Computed values

* SrSi4O9 [P-6c2], ion: Cu, by: interstitial: the learned potential PET-MAD (on structures that it relaxed and DFT didn't) E_m (Cu_i, 3D, MLIP) 4.21 eV